DFT results

Within Boltzmann equation in r²SCAN, Gd3MgO (Pm-3m) is found to have a share of the lattice thermal conductivity that is tunnelling between modes at 300 K by the Boltzmann equation in r2SCAN of 1.11 % and a mean width of the phonons, as a share of their frequency, at 300 K by the Boltzmann equation in r2SCAN of 1.12 %.